Simulation summary

compound	system	method	remark	initial-state O 1s binding-energy shift (relative to its element's mean in the defect-free film) [eV]	initial-state O 1s binding-energy shift (relative to the same atom without the defect) [eV]
amorphous InGaZnO4 cooled from the melt at 3 K/ps	O atom (neighbours Ga at 1.82 Å (which has 4 O), Ga at 1.87 Å (3 O), In at 2.08 Å (5 O); 2.58 Å from the defect) at an O vacancy holding one H (charge -1; as H on metal; the missing O was bonded to 1 In and 2 Ga; nearest metals Ga at 1.6 Å, In at 1.6 Å, Ga at 2.2 Å, In at 3.1 Å and Ga at 3.6 Å)	r2SCAN	not checked against measurements; a learned potential made the glass; metals trap two of the electrons, and in HSE06 such forms are almost never as stable as charge +1; without the cell's charged background, about 0.2 eV higher per unit of positive charge; with the core hole its sign may differ	-0.19	-0.38